1. tantalum hemicarbide [P-3m1, #164], Y dissolved, element-rich limits at μi = μi(pure element) or where a vacancy formation energy reaches zero, other compounds neglected: PBEsol on r²SCAN geometries (remark: the same calculation in r2SCAN missed its lab check) equilibrium activation energy of diffusion by Ta vacancies, from its most stable site (Ta-rich) 8.66 eV, equilibrium activation energy of diffusion by Ta vacancies, from its most stable site (C-rich) 7.66 eV
2. tantalum nitride [P-6m2, #187], Ir dissolved, element-rich limits at μi = μi(pure element) or where a vacancy formation energy reaches zero, other compounds neglected: RPBE on r²SCAN geometries (remark: the same calculation in r2SCAN missed its lab check; may not be converged with the cell's size; this route is in doubt) equilibrium activation energy of diffusion by Ta vacancies, from its most stable site (Ta-rich) 5.11 eV, equilibrium activation energy of diffusion by Ta vacancies, from its most stable site (N-rich) 3.22 eV
3. ditantalum nitride [P-31m, #162], Ca dissolved, element-rich limits at μi = μi(pure element) or where a vacancy formation energy reaches zero, other compounds neglected: r²SCAN (remark: this method missed its lab check) equilibrium activation energy of diffusion by Ta vacancies, from its most stable site (Ta-rich) 6.21 eV, equilibrium activation energy of diffusion by Ta vacancies, from its most stable site (N-rich) 4.67 eV